According to r²SCAN, pseudobrookite-type FeTi2O5 has a formation energy of -2.85 eV/atom.
At the r²SCAN+rVV10 level, In3Te2S2 (space group C2/m) shows a formation energy of -0.52 eV/atom.
At the r²SCAN+rVV10 level, Ti4GaC2 (space group P63/mmc) shows a formation energy of -0.81 eV/atom.
At the r²SCAN+rVV10 level, NiPdTe (space group P4/nmm) shows a formation energy of -0.17 eV/atom.
According to r²SCAN, Li3Ta4O12 (space group P1) has a formation energy of -2.82 eV/atom.
According to r²SCAN, TbZnSn (space group P63/mmc) has a formation energy of -0.70 eV/atom.
According to r²SCAN, Zr9Mo4B (space group P63/mmc) has a formation energy of -0.13 eV/atom.
At the r²SCAN level, spinel CuIn5S8 shows a formation energy of -0.74 eV/atom.
According to HSE, chalcopyrite MgSnAs2 (space group I-42d) has a formation energy of -0.38 eV/atom.
According to r²SCAN, Ti3InN (space group Pm-3m) has a formation energy of -0.98 eV/atom.
At the r²SCAN level, ErPdCu4 (space group F-43m) shows a formation energy of -0.39 eV/atom.
According to r²SCAN, FePS (space group P21/c) has a formation energy of -0.46 eV/atom.
At the HSE06+D3 level, InBrF2 (space group C2/m) shows a formation energy of -2.02 eV/atom.
According to r²SCAN, Ti3Bi (space group P63/mmc) (NSP calculation) has a formation energy of -0.12 eV/atom.
According to r²SCAN, YAl3Ge3 (space group P63/mmc) has a formation energy of -0.32 eV/atom.
According to r²SCAN, ScZr5N6 (space group C2/m) has a formation energy of -2.00 eV/atom.